Simulation summary

orthorhombic Ni$_2$Si [Pnma, no. 62], Co dopant on a Ni site ($\mathrm{Co_{Ni}}$), the 4c Ni site whose nearest neighbor is Si at 2.29 Å | PBEsol (remark: not checked against measurements) | ΔE$_f$ relative to the most stable Co site (Ni-rich limit set by E$_f$ = 0 for a native defect) 0.00 eV | ΔE$_f$ relative to the most stable Co site (Si-rich limit set by E$_f$ = 0 for a native defect) 0.00 eV | E$_f$ − E$_f$,min for Co sites at mid-range chemical potentials 0.00 eV